Simulation summary

At the r2SCAN, against HSE06's band edges level, interstitial F in orthorhombic BeSiN2 (space group Pna21) shows a donor energy level below the bottom of the conduction band of 4.55 eV, a defect acceptor level above the valence band edge of 2.40 eV and a deepest defect level measured from the nearest band edge of 2.40 eV.

According to r2SCAN, against HSE06's band edges, interstitial H in AgZn2InTe4 (space group I-42m) has a donor energy level below the bottom of the conduction band of 0.50 eV, a defect acceptor level above the valence band edge of 0.97 eV, a deepest defect level measured from the nearest band edge of 0.50 eV and an E_f(H_i⁺, EF = E_VBM) of 1.08 eV.

According to r2SCAN+rVV10, against HSE06's band edges, Sb on Te's site in Mg3ZnTe4 (space group I-42m) has a donor energy level below the bottom of the conduction band of 2.48 eV, a dopant acceptor level above the VBM of 1.00 eV and a deepest defect level measured from the nearest band edge of 1.00 eV.

At the r2SCAN, against HSE06's band edges level, an interstitial H atom in Ba₂BiI (barium bismuth iodide) (space group R3̄m) shows a donor energy level below the bottom of the conduction band of 0.74 eV, a defect acceptor level above the valence band edge of 0.72 eV, a deepest defect level measured from the nearest band edge of 0.72 eV and an E_f(H_i⁺, EF = E_VBM) of 0.55 eV.